Crystal  Symmetry  System  Method  Result
LiYAuIn  No. 216  -  M06-SX  computed direct band gap 1.265 eV
Ge4C  No. 160  (0001) in-plane biaxial strain of +1%  r²SCAN+SOC  computed band gap 0.00 eV
CsKBr2  No. 166  at 2 GPa  r²SCAN  lowest optical-branch frequency at the BZ center (negative for an imaginary mode) 73.75 cm^-1
Hf3TaS6Te2  No. 12  -  rVV10  electronic DOS in a window of about ±0.4 eV centered on the Fermi energy 0.369 states/eV per atom; max. Γ phonon freq. (computed cell) 309.4 cm^-1
MgNiAgIn  F-43m  -  HSE  electronic DOS in a window of about ±0.2 eV centered on the Fermi energy 0.290 states/eV per atom; average electron speed at the Fermi level 11.72 10⁵ m/s; Hill-averaged shear modulus G_H 33.13 GPa; Young's modulus E in the Hill approximation 88.90 GPa; C11 112.6 GPa; C12 84.04 GPa
Cs2AuF  No. 166  -  SevenNet-l3i5 (machine-learned potential)  atomic volume 39.0 Å³ per atom
ScPd2AgGa2  P-3m1  -  PET-OMat-S (machine-learned potential)  atomic volume 16.8 Å³ per atom
CuYGe  P63mc  on the lattice of CuYSn  HSE  electronic DOS in a window of about ±0.2 eV centered on the Fermi energy 0.095 states/eV per atom
Ru2AgCu3  Amm2  -  GGA-PBEsol  electronic DOS in a window of about ±0.2 eV centered on the Fermi energy 1.213 states/eV per atom; Hill-averaged shear modulus G_H 52.40 GPa; Young's modulus E in the Hill approximation 144.4 GPa; Hill-averaged Poisson ratio 0.378; polycrystalline longitudinal sound velocity 5.043 km s⁻¹; transverse sound velocity v_t of the polycrystalline aggregate 2.231 km s⁻¹
NbRe3  No. 131  -  PET-MAD-S 1.6 (machine-learned potential)  atomic volume 15.6 Å³ per atom
Be2Cd2Se3Te  Pm  -  r²SCAN  ρ 5.226 g/cm^3; nearest-neighbor distance averaged over all atoms 2.407 Å; a-axis length 6.875 Å; b-axis lattice constant 4.034 Å; cell length c 6.959 Å; β angle of the conventional unit cell 90.11 deg
NiPtTe10  C2/m  -  HISS  atomic volume 28.9 Å³ per atom